{"formula": "BaNiCu₂", "sg": "No. 166", "xc": "PET-OMat-S (machine-learned potential)", "formation energy from the elements [eV atom⁻¹]": 0.0}